First-principles data

- gallium arsenide (GaAs) (space group F-43m), As replacing Ga at the As-core Frank partial of vacancy type, Burgers vector b = 1/3⟨111⟩, dislocation line ∥ ⟨110⟩, stacking fault plane (111), most stable core found, defect spacing along the line 16.0 Å: DFT (r2SCAN) (remark: this method missed its lab check in Si; the clean core has a lower form, which was corrected for) binding energy to the dislocation (positive if they attract, Fermi level 0.09 eV above the valence band) 0.90 eV, binding energy to the dislocation (positive if they attract, Fermi level 0.85 eV above the valence band) 1.54 eV
- silicon carbide (SiC) (space group F-43m), O_C at the Si core of the 90° Shockley partial dislocation, Burgers vector 1/6⟨112⟩, line along ⟨110⟩, glide plane (111), core structure: glide set, with the double-period reconstruction, one defect per 12.3 Å of line: dielectric-dependent r2SCAN hybrid on r2SCAN geometries (remark: the same calculation in r2SCAN missed its lab check in Si) binding energy to the dislocation (positive if they attract, charge +2) 0.81 eV